Calculated properties

With rev-vdW-DF2, we obtain for the band of the O-H stretch of OH bonded to Hf (the higher in wavenumber of 2 such; one mode per cell) at the reacting site before the step O-HfCl(OH)2* + H2O → O-Hf(OH)3* + HCl (earlier: HfCl4 binds at O-H and loses Cl as HCl, then H2O replaces the grafted group's Cl with OH, releasing HCl (twice)) on α-cristobalite SiO2(101) with 4.9 single silanols per nm² (1.6 nm² cell) a mean length of the bonds involved in the stretch of 0.969 Å.